Relaxed structures from a DFT study of S on Zn's site at the S core of the 30° Shockley partial in ZnS (F-43m)

They can include metastable forms and reference structures, such as a clean host or a free molecule. Learned potentials proposed many of the starting structures, and made any amorphous part.

The defect in the dipole's cell (S289Zn287, charge +2), relaxed in r2SCAN:
576
Lattice="20.4859 -18.6917 0.9476 19.2474 18.6917 -1.1336 0 0 15.2456" pbc="T T T"
S 23.703 8.951 -0.451
Zn 12.673 9.702 -0.462
Zn 25.891 9.738 -0.539
S 12.695 12.055 -0.463
S 25.88 12.056 -0.503
S 21.544 5.832 -0.366
Zn 17.113 6.59 -0.363
Zn 23.725 6.63 -0.429
S 17.101 8.929 -0.401
Zn 19.301 9.714 -0.399
S 19.318 12.051 -0.384
Zn 14.915 12.812 -0.394
Zn 21.517 12.844 -0.415
S 21.569 15.181 -0.358
Zn 21.605 3.507 -0.279
Zn 17.187 15.945 -0.311
S 24.016 -0.397 -0.07
Zn 13.131 0.408 -0.052
Zn 19.6 0.391 -0.085
Zn 26.148 0.443 -0.105
S 22.002 -3.495 0.099
Zn 17.572 -2.726 0.101
Zn 24.197 -2.734 0.117
S 15.388 -3.518 0.181
S 28.75 -3.432 0.218
S 11.009 -0.668 0.168
Zn 15.449 -5.849 0.254
Zn 28.737 -5.816 0.307
S 13.263 -6.651 0.375
Zn 11.023 -3.027 0.37
Zn 8.835 -5.913 0.537
Zn 30.992 -2.769 0.536
S 8.81 -3.586 0.605
S 35.45 -3.534 0.62
Zn 4.522 -2.721 0.714
S 37.792 -0.405 0.748
S 4.663 -0.375 0.817
S 31.183 -0.393 0.804
Zn 35.62 0.389 0.796
Zn 2.458 0.413 0.893
S 35.759 2.718 0.978
Zn 4.846 3.548 1.088
Zn 31.473 3.602 1.108
S 31.45 5.898 1.176
Zn 29.255 0.63 1.313
S 9.424 2.663 1.285
S 29.256 2.875 1.344
Zn 7.119 6.634 1.254
Zn 27.017 6.681 1.349
S 11.581 5.813 1.414
S 27.009 8.988 1.358
Zn 24.797 12.848 1.419
Zn 11.632 3.471 1.477
S 24.847 5.857 1.474
Zn 13.79 6.587 1.496
Zn 20.43 6.611 1.539
S 13.784 8.932 1.452
S 20.409 8.941 1.506
Zn 15.993 9.702 1.502
Zn 22.601 9.732 1.463
S 16.014 12.044 1.512
S 22.604 12.06 1.485
Zn 18.222 12.827 1.526
S 16.107 2.717 1.608
S 22.725 2.721 1.636
Zn 18.303 3.497 1.634
Zn 24.879 3.542 1.554
S 18.237 5.827 1.551
S 18.275 15.166 1.586
Zn 20.484 15.966 1.562
S 20.711 -0.394 1.838
S 27.322 -0.377 1.827
Zn 9.728 0.404 1.82
Zn 16.324 0.396 1.832
Zn 22.882 0.398 1.817
S 14.144 -0.403 1.889
S 23.117 -15.945 2.014
S 18.677 -3.498 2.018
S 25.355 -3.478 2.041
Zn 20.868 -2.725 1.992
Zn 18.72 -15.17 2.053
S 18.77 -12.838 2.126
S 25.383 -12.811 2.112
Zn 20.976 -12.048 2.097
S 20.99 -9.712 2.122
Zn 23.195 -8.935 2.126
S 23.186 -6.592 2.094
Zn 18.748 -5.831 2.098
Zn 25.39 -5.832 2.129
Zn 14.29 -2.735 2.082
Zn 27.565 -2.744 2.087
Zn 14.413 -12.035 2.212
S 27.623 -9.709 2.194
Zn 16.588 -8.936 2.171
S 16.553 -6.609 2.161
S 29.851 -6.591 2.231
S 14.39 -9.72 2.259
Zn 29.838 -8.955 2.283
Zn 12.161 -5.906 2.297
S 12.135 -3.584 2.287
Zn 9.968 -8.957 2.382
S 9.954 -6.642 2.427
Zn 32.078 -5.869 2.386
S 32.116 -3.508 2.444
Zn 34.358 -2.763 2.528
Zn 7.751 -2.727 2.549
S 5.566 -3.516 2.615
S 34.494 -0.416 2.689
Zn 32.361 0.431 2.73
Zn 38.906 0.397 2.658
S 1.359 -0.385 2.792
S 7.801 -0.416 2.759
Zn 5.69 0.474 2.758
Zn 34.705 3.529 2.893
S 32.491 2.74 2.996
S 5.958 2.781 2.99
Zn 8.216 3.511 3.113
Zn 30.351 6.672 3.096
S 8.228 5.85 3.164
S 28.142 5.926 3.242
Zn 28.117 3.638 3.262
Zn 10.454 6.587 3.306
S 10.458 8.945 3.254
Zn 25.898 9.755 3.275
S 12.695 12.053 3.349
S 25.894 12.072 3.31
S 12.786 2.718 3.423
S 14.916 5.829 3.417
S 21.548 5.835 3.447
Zn 23.728 6.635 3.384
S 17.102 8.935 3.412
S 23.711 8.957 3.362
Zn 12.673 9.7 3.352
Zn 19.303 9.717 3.414
S 19.315 12.052 3.429
Zn 14.914 12.811 3.418
Zn 21.514 12.846 3.4
S 26.003 2.75 3.464
Zn 14.988 3.497 3.505
Zn 21.605 3.509 3.534
Zn 17.119 6.6 3.452
S 21.557 15.179 3.46
Zn 17.185 15.945 3.498
S 19.426 2.718 3.556
S 24.014 -0.395 3.737
Zn 19.59 0.393 3.731
Zn 26.146 0.445 3.704
S 10.921 -0.424 3.767
S 17.408 -0.391 3.761
Zn 13.053 0.421 3.796
S 19.8 -15.96 3.949
Zn 22.011 -15.162 3.925
S 22 -3.494 3.908
Zn 17.561 -2.719 3.918
Zn 24.196 -2.733 3.928
S 22.07 -12.826 3.998
Zn 17.687 -12.049 4.038
Zn 24.28 -12.042 4.02
S 24.305 -9.699 4.035
Zn 19.887 -8.938 4.028
S 19.862 -6.603 4.004
S 26.525 -6.575 4.046
Zn 22.06 -5.833 3.993
S 15.375 -3.5 4.002
S 28.752 -3.431 4.03
S 15.483 -12.841 4.105
S 17.686 -9.72 4.07
Zn 26.516 -8.931 4.089
Zn 15.445 -5.83 4.069
Zn 28.738 -5.815 4.12
Zn 13.286 -8.944 4.175
S 13.258 -6.625 4.202
Zn 10.987 -2.724 4.154
S 11.084 -9.712 4.272
Zn 8.848 -5.865 4.347
Zn 30.994 -2.768 4.348
S 8.834 -3.549 4.408
S 35.449 -3.535 4.431
Zn 4.506 -2.701 4.542
S 31.185 -0.392 4.616
S 37.79 -0.405 4.553
Zn 35.618 0.389 4.604
S 4.615 -0.366 4.651
Zn 2.44 0.419 4.722
Zn 8.966 0.395 4.753
S 35.758 2.718 4.787
Zn 4.834 3.537 4.902
Zn 31.474 3.6 4.918
S 9.308 2.71 5.031
S 31.452 5.896 4.984
Zn 29.255 0.629 5.123
Zn 7.113 6.632 5.061
S 29.257 2.875 5.153
S 11.556 5.784 5.228
Zn 27.019 6.683 5.159
S 27.014 8.989 5.168
Zn 24.801 12.859 5.229
Zn 11.565 3.419 5.278
S 24.85 5.858 5.286
Zn 13.767 6.567 5.311
S 13.775 8.918 5.265
S 20.409 8.941 5.318
Zn 15.984 9.693 5.314
Zn 22.601 9.734 5.274
S 16.007 12.037 5.324
S 22.607 12.061 5.295
Zn 18.215 12.822 5.338
S 16.11 2.715 5.432
S 22.726 2.721 5.448
Zn 24.88 3.543 5.365
S 18.236 5.826 5.364
Zn 20.429 6.611 5.351
S 18.262 15.161 5.399
Zn 20.469 15.965 5.374
Zn 18.303 3.495 5.453
S 20.714 -0.395 5.646
S 27.321 -0.377 5.636
Zn 22.884 0.398 5.626
S 14.102 -0.391 5.727
Zn 16.285 0.391 5.66
S 23.099 -15.939 5.828
S 18.677 -3.499 5.827
Zn 20.867 -2.726 5.802
Zn 18.719 -15.17 5.862
S 18.77 -12.839 5.935
S 25.379 -12.816 5.925
Zn 20.976 -12.049 5.908
S 20.991 -9.712 5.931
Zn 23.195 -8.935 5.938
S 23.186 -6.592 5.904
Zn 18.749 -5.831 5.908
Zn 25.389 -5.83 5.941
S 25.354 -3.477 5.851
Zn 14.249 -2.718 5.901
Zn 27.565 -2.743 5.898
Zn 14.414 -12.035 6.021
S 27.622 -9.709 6.002
Zn 16.591 -8.935 5.98
S 16.555 -6.608 5.968
S 29.851 -6.593 6.042
S 14.393 -9.721 6.063
Zn 29.838 -8.96 6.096
Zn 12.132 -5.811 6.097
S 12.068 -3.485 6.077
Zn 9.972 -8.947 6.188
S 9.956 -6.636 6.229
Zn 32.078 -5.871 6.198
S 32.118 -3.51 6.256
Zn 34.36 -2.764 6.341
S 5.578 -3.509 6.426
Zn 7.784 -2.735 6.351
S 34.498 -0.416 6.502
Zn 32.364 0.43 6.542
Zn 38.886 0.4 6.472
S 1.327 -0.388 6.608
S 7.878 -0.416 6.562
Zn 5.72 0.41 6.583
Zn 34.707 3.526 6.704
S 5.932 2.746 6.8
S 32.491 2.74 6.807
Zn 8.168 3.504 6.918
Zn 30.352 6.666 6.903
S 8.212 5.851 6.97
Zn 28.117 3.635 7.072
S 28.142 5.923 7.052
Zn 10.44 6.575 7.12
S 10.455 8.937 7.066
Zn 25.894 9.744 7.084
S 25.889 12.057 7.119
S 12.735 2.675 7.218
S 14.898 5.806 7.227
Zn 23.726 6.63 7.194
S 17.093 8.924 7.222
S 23.706 8.95 7.172
Zn 12.668 9.694 7.164
Zn 19.294 9.71 7.223
S 12.693 12.048 7.161
S 19.309 12.045 7.239
Zn 14.912 12.808 7.231
Zn 21.508 12.84 7.207
S 26.003 2.748 7.275
Zn 14.939 3.466 7.31
Zn 21.606 3.506 7.347
S 21.546 5.831 7.258
Zn 17.102 6.586 7.261
S 21.545 15.172 7.267
Zn 17.184 15.943 7.314
S 19.429 2.715 7.37
S 24.015 -0.397 7.547
Zn 19.595 0.389 7.538
Zn 26.147 0.443 7.514
S 17.418 -0.396 7.566
Zn 12.939 0.362 7.618
Zn 22.003 -15.159 7.738
S 22.001 -3.496 7.718
Zn 17.552 -2.724 7.723
Zn 24.197 -2.735 7.739
S 19.791 -15.958 7.762
S 22.068 -12.823 7.811
Zn 17.69 -12.052 7.849
Zn 24.28 -12.044 7.833
S 24.305 -9.7 7.847
Zn 19.888 -8.942 7.84
S 19.863 -6.607 7.813
Zn 22.061 -5.835 7.805
S 15.368 -3.506 7.802
S 28.751 -3.431 7.84
S 15.485 -12.844 7.913
S 17.687 -9.723 7.878
Zn 26.516 -8.932 7.9
S 26.524 -6.575 7.857
Zn 15.44 -5.832 7.873
Zn 28.737 -5.815 7.93
Zn 13.283 -8.94 7.969
S 13.25 -6.621 7.978
Zn 11 -2.742 8.048
S 11.085 -9.721 8.075
Zn 8.845 -5.885 8.15
S 8.842 -3.587 8.209
S 35.448 -3.537 8.245
Zn 30.993 -2.769 8.159
Zn 4.497 -2.708 8.345
S 31.185 -0.393 8.426
S 37.791 -0.406 8.376
Zn 35.619 0.388 8.421
S 11.041 -0.524 8.453
S 4.585 -0.38 8.458
Zn 2.428 0.419 8.52
Zn 8.96 0.371 8.541
S 35.758 2.717 8.601
Zn 4.832 3.524 8.712
Zn 31.473 3.599 8.73
S 9.276 2.709 8.813
S 31.449 5.894 8.796
Zn 29.255 0.627 8.934
Zn 7.11 6.631 8.874
S 29.256 2.872 8.965
S 11.55 5.769 9.039
Zn 27.016 6.671 8.97
S 27.007 8.976 8.979
Zn 24.791 12.838 9.031
Zn 11.517 3.393 9.063
S 24.846 5.852 9.097
Zn 13.756 6.558 9.119
S 13.773 8.911 9.076
S 20.401 8.934 9.127
Zn 15.981 9.689 9.125
Zn 22.594 9.724 9.082
S 16.008 12.034 9.136
S 22.596 12.049 9.104
Zn 18.216 12.821 9.149
S 16.102 2.707 9.235
Zn 24.88 3.538 9.177
S 18.23 5.822 9.172
Zn 20.423 6.605 9.16
S 18.269 15.16 9.213
Zn 20.479 15.962 9.186
S 22.726 2.717 9.26
Zn 18.293 3.491 9.26
S 27.321 -0.379 9.448
Zn 22.887 0.395 9.437
S 20.719 -0.398 9.455
Zn 16.328 0.384 9.477
S 23.089 -15.94 9.639
S 18.679 -3.505 9.631
Zn 20.868 -2.728 9.611
S 14.176 -0.413 9.555
Zn 18.72 -15.17 9.678
S 18.771 -12.839 9.749
S 25.377 -12.823 9.735
Zn 20.979 -12.051 9.724
S 20.991 -9.714 9.745
S 23.186 -6.595 9.717
Zn 18.748 -5.836 9.715
S 25.354 -3.481 9.663
Zn 14.276 -2.73 9.722
Zn 27.564 -2.746 9.709
Zn 14.413 -12.04 9.826
S 27.619 -9.708 9.813
Zn 16.588 -8.942 9.787
Zn 23.197 -8.938 9.752
S 16.553 -6.616 9.771
Zn 25.391 -5.835 9.755
S 14.39 -9.726 9.862
Zn 29.835 -8.959 9.905
S 29.85 -6.593 9.853
Zn 12.158 -5.903 9.916
S 12.13 -3.598 9.924
Zn 9.971 -8.981 9.995
S 9.963 -6.677 10.027
Zn 32.076 -5.871 10.009
S 32.116 -3.51 10.068
Zn 7.73 -2.683 10.065
S 5.555 -3.539 10.229
Zn 34.358 -2.764 10.153
S 7.842 -0.451 10.328
S 34.494 -0.416 10.315
Zn 5.771 0.394 10.348
Zn 38.901 0.397 10.291
S 1.349 -0.389 10.432
Zn 32.361 0.43 10.355
Zn 34.704 3.527 10.516
S 5.932 2.738 10.606
S 32.49 2.739 10.62
Zn 8.177 3.473 10.725
Zn 30.349 6.659 10.719
S 8.211 5.846 10.778
Zn 28.117 3.631 10.884
S 28.139 5.918 10.865
Zn 10.432 6.579 10.919
S 10.455 8.943 10.874
Zn 25.887 9.728 10.894
S 25.879 12.042 10.927
S 12.72 2.672 11.03
S 14.899 5.802 11.035
Zn 23.723 6.625 11.006
S 17.095 8.923 11.033
S 23.699 8.945 10.983
Zn 12.669 9.696 10.972
Zn 19.296 9.71 11.034
S 12.694 12.051 10.971
Zn 14.913 12.809 11.041
Zn 21.512 12.84 11.015
S 26.002 2.745 11.087
Zn 14.934 3.461 11.109
S 21.542 5.83 11.068
Zn 17.102 6.584 11.069
S 19.313 12.047 11.051
S 21.562 15.176 11.084
Zn 17.185 15.943 11.124
S 19.427 2.714 11.177
Zn 21.605 3.506 11.156
Zn 26.147 0.44 11.327
S 17.45 -0.406 11.383
S 24.015 -0.398 11.36
Zn 13.005 0.389 11.398
Zn 19.618 0.391 11.354
S 22 -3.497 11.528
Zn 17.576 -2.733 11.537
Zn 24.196 -2.735 11.55
S 19.798 -15.96 11.578
Zn 22.012 -15.164 11.555
S 22.073 -12.827 11.627
Zn 24.287 -12.049 11.644
S 19.86 -6.607 11.624
Zn 22.059 -5.835 11.615
S 15.398 -3.53 11.616
S 15.481 -12.843 11.725
Zn 17.686 -12.052 11.661
S 17.683 -9.723 11.69
S 24.307 -9.705 11.661
Zn 19.885 -8.941 11.65
Zn 26.521 -8.944 11.72
S 26.525 -6.584 11.672
Zn 15.454 -5.855 11.686
Zn 28.736 -5.817 11.742
S 28.75 -3.433 11.652
Zn 13.291 -8.985 11.785
S 13.274 -6.674 11.801
Zn 10.986 -2.906 11.813
S 10.764 -0.531 11.811
S 11.08 -9.727 11.896
Zn 8.844 -5.949 11.937
S 8.818 -3.648 11.935
Zn 30.992 -2.77 11.97
S 35.449 -3.536 12.055
Zn 4.519 -2.727 12.147
S 31.184 -0.394 12.239
S 37.79 -0.406 12.187
Zn 35.618 0.39 12.231
S 4.65 -0.382 12.282
Zn 2.458 0.412 12.338
S 35.758 2.719 12.413
Zn 4.855 3.537 12.501
Zn 31.472 3.597 12.543
S 9.318 2.789 12.615
S 31.449 5.893 12.611
Zn 29.254 0.627 12.748
Zn 7.138 6.601 12.697
S 29.255 2.872 12.779
S 11.576 5.825 12.846
Zn 27.016 6.672 12.782
S 27.006 8.978 12.792
Zn 24.804 12.845 12.841
Zn 11.509 3.476 12.858
S 24.845 5.853 12.909
Zn 13.783 6.584 12.928
S 13.783 8.93 12.886
S 20.406 8.939 12.939
Zn 15.992 9.699 12.936
Zn 22.599 9.732 12.894
S 16.013 12.042 12.947
S 22.608 12.063 12.915
S 16.098 2.703 13.039
Zn 24.88 3.538 12.988
S 18.231 5.821 12.982
Zn 20.425 6.608 12.971
Zn 18.221 12.824 12.96
S 18.272 15.163 13.023
Zn 20.478 15.964 12.995
S 22.726 2.718 13.071
Zn 18.294 3.49 13.067
S 14.145 -0.433 13.301
S 20.726 -0.398 13.275
S 27.32 -0.379 13.261
Zn 16.322 0.384 13.255
Zn 22.893 0.397 13.252
Zn 20.875 -2.728 13.426
S 23.115 -15.946 13.457
Zn 18.719 -15.169 13.489
Zn 20.975 -12.049 13.533
S 23.184 -6.593 13.528
Zn 18.752 -5.838 13.531
S 18.687 -3.506 13.451
S 25.353 -3.48 13.475
Zn 14.294 -2.761 13.512
Zn 27.563 -2.746 13.521
S 18.768 -12.838 13.561
S 25.39 -12.821 13.554
Zn 14.414 -12.047 13.645
S 20.988 -9.712 13.556
S 27.627 -9.729 13.634
Zn 16.59 -8.946 13.604
Zn 23.194 -8.936 13.56
S 16.558 -6.619 13.593
Zn 25.389 -5.833 13.564
S 9.949 0.148 13.615
S 14.393 -9.734 13.689
Zn 29.836 -8.961 13.715
S 29.85 -6.594 13.664
Zn 12.158 -5.946 13.706
S 12.134 -3.624 13.687
Zn 9.966 -8.972 13.815
Zn 32.076 -5.871 13.819
S 9.946 -6.659 13.856
S 32.116 -3.51 13.879
Zn 7.849 -2.899 13.871
S 8.05 -0.532 13.872
S 5.609 -3.507 14.04
Zn 34.358 -2.763 13.963
S 34.495 -0.416 14.126
Zn 38.901 0.4 14.097
S 1.35 -0.388 14.234
Zn 32.361 0.43 14.166
Zn 5.594 0.549 14.163
Zn 34.705 3.527 14.329
S 32.49 2.739 14.432
S 5.994 2.778 14.431
Zn 8.288 3.456 14.528
Zn 30.349 6.666 14.531
S 8.237 5.817 14.631
Zn 28.116 3.635 14.697
S 28.14 5.922 14.678
Zn 10.45 6.59 14.735
S 10.458 8.948 14.689
S 12.74 2.677 14.828
S 14.908 5.812 14.846
S 26.002 2.747 14.9
Zn 14.955 3.475 14.921
S 19.426 2.715 14.987
S 17.422 -0.398 15.182
S 19.801 -15.959 15.387
Zn 22.013 -15.162 15.361
S 22.071 -12.827 15.435
S 19.862 -6.605 15.441
Zn 22.061 -5.834 15.428
S 15.482 -12.843 15.542
Zn 17.686 -12.051 15.474
Zn 24.28 -12.041 15.45
S 17.684 -9.722 15.507
S 24.305 -9.699 15.469
Zn 19.885 -8.94 15.464
Zn 26.519 -8.936 15.522
S 26.525 -6.579 15.48
Zn 13.289 -8.969 15.603
S 11.081 -9.719 15.71
